Computed values

compound, case, theory, remark, result
pristine (-111) facet of m-HfO₂, "surface Hf atom (bonded to 6 O, and to N of the adsorbate; 1.1 Å below the adsorbate-free surface's top heavy atom) beside intact adsorbed SiMe2(NMe2)2, areal coverage of 0.76 per square nanometer", r²SCAN ΔSCF on r²SCAN+rVV10 geometries, "its lab check passed, but had no case like this; at best metastable, as a reacted form is lower; less sure for a transition metal in a compound", "ΔBE(Hf 4f7/2) vs. the substrate peak 0.19 eV; Hf 4f7/2 core-level shift excluding final-state screening, relative to the same line of the substrate 0.19 eV; final-state (screening) contribution to the Hf 4f7/2 binding energy shift from the substrate line 0.00 eV"
amorphous SiO2 with 4.1 OH per nm², "Hf atom (in C9H24HfN3; bonded to 3 N, and to O of the surface) of the adsorbed product of the step O-H* + Hf(NEtMe)4 → O-Hf(NEtMe)3* + HNEtMe, coverage 0.69 per nm²", r²SCAN ΔSCF on r²SCAN+rVV10 geometries, "not checked against measurements; one small patch, and a learned potential made the glass; the surface is metastable, as it has a lower form; the product may have lower forms; less sure for a transition metal in a compound", Hf 4f7/2 binding energy shift relative to Hf bonded to 4 N in gas-phase Hf(NEtMe)4 1.06 eV; initial-state part of the Hf 4f7/2 shift (relative to Hf bonded to 4 N in gaseous Hf(NEtMe)4) 1.42 eV; final-state (screening) part of the Hf 4f7/2 shift (relative to Hf bonded to 4 N in gaseous Hf(NEtMe)4) -0.36 eV